Computed values

sodium lithium mercury telluride (NaLiHgTe₂) (I-4m2, #119) / AM05 / hole mass (harmonic mean over directions): 0.537 m_e
Sc6AlGaO2 (Fmmm), -1.5% uniaxial strain along [010], other dimensions held / MACE-MPA-0 (machine-learned potential) / energy relative to the unstrained cell: 2.101 meV/atom / uniaxial stress, positive in tension: -2.665 GPa